Computed values

formula; case; method; remark; theoretical HOMO–LUMO gap of the doped supercell over the sampled k-points [eV]
tungsten-doped rutile GeO2 (P42/mnm), 4.17% Ge-site substitution, 1.5×10²¹ cm⁻³; periodic array of neutral dopants, undoped r2SCAN lattice, site symmetry mmm, no SOC; HSE06 on r2SCAN geometries; "not checked against measurements; another form is close in energy, and other methods may prefer it; other states lie between the host-like edges"; 0.846
cubic SrTiO3 (Pm-3m) with Zr on 6.25% of the Ti sites (1.0×10²¹ cm⁻³); periodic array of neutral dopants, at the undoped r2SCAN lattice, no spin-orbit coupling; LAK on r2SCAN geometries; "not checked against measurements; forms that distort the whole host were lower"; 2.559
SiGe (space group F-43m) doped with S to 1.5×10²¹ cm⁻³ (6.25% substitution of Si); long-range-ordered alloy, periodic impurities in the neutral charge state, lattice vectors from r2SCAN before doping, defect point group -43m, SOC off; LAK on r2SCAN geometries; "not checked against measurements; another form is close in energy, and other methods may prefer it; its carriers are neither clearly free nor bound"; 0.071
hexagonal AlN (P63mc) with Y substituting for 2.78% of the Al atoms (1.3×10²¹ cm⁻³); neutral dopants in a periodic supercell, undoped r2SCAN lattice parameters, without SOC; LAK on r2SCAN geometries; "not checked against measurements; other states lie between the host-like edges"; 5.194
2H-MoSe2 (P63/mmc) with Si on 2.08% of the Se sites (6.7×10²⁰ cm⁻³); bulk layered crystal, periodic array of neutral dopants, at the undoped r2SCAN+rVV10 lattice, no spin-orbit coupling; TASK on r2SCAN+rVV10 geometries; "not checked against measurements; other states lie between the host-like edges"; 0.833